First-principles data

Calculations on Ta2Ru3Pd3 in Pmmm with anisotropic Eliashberg theory in PBEsol, with spin-orbit coupling yield a superconducting temperature by anisotropic Eliashberg theory, with spin-orbit coupling of 0.0 K.
With anisotropic Eliashberg theory in PBEsol, with spin-orbit coupling, we obtain for Nb3Se2 in I4/mmm a superconducting temperature by anisotropic Eliashberg theory, with spin-orbit coupling of 0.2 K.
With anisotropic Eliashberg theory in PBEsol, with spin-orbit coupling, we obtain for Ca3Pt7B2 in R-3m a superconducting temperature by anisotropic Eliashberg theory, with spin-orbit coupling of 0.0 K.
With anisotropic Eliashberg theory in PBEsol, with spin-orbit coupling, we obtain for Ta3Te2 in I4/mmm a superconducting temperature by anisotropic Eliashberg theory, with spin-orbit coupling of 0.8 K.